Computed values

## orthorhombic Al<sub>2</sub>BAs<sub>3</sub>(010) (#44), t<sub>film</sub> = 11.4 Å
DFT (LDA) results
theoretical band gap: 0.7 eV

## Ga3Al2P4Sb (R3m)
DFT-PBEsol results
remark: doubtful: the gap is so narrow that the bands may be crossed or inverted
theoretical band gap: 0.0 eV

## tetragonal ZrNiSi(001) (#129), t<sub>film</sub> = 6.3 Å
r2SCAN+rVV10 results
theoretical band gap: 0.0 eV

## tetragonal In<sub>4</sub>GaAsSb<sub>4</sub> (#119)
DFT-HSE06 results
theoretical band gap: 0.2 eV

## MoRuNi, (010) film, ≈8-Å-thick layer with the outermost Ni substituted by Co, indices in the ordered crystal's lattice basis
DFT-HSE06 results
theoretical band gap: 0.0 eV

## hexagonal Ta<sub>4</sub>C<sub>2</sub>SbAs (#187)
DFT-r2SCAN results
theoretical band gap: 0.0 eV

## trigonal Fe<sub>2</sub>Co<sub>2</sub>PtNi(10-10) (#164), t<sub>film</sub> = 14.0 Å
HSEsol results
theoretical band gap: 0.0 eV

## tetragonal Au<sub>2</sub>Cu<sub>3</sub> (#139)
rMS-RPBEl results
theoretical band gap: 0.0 eV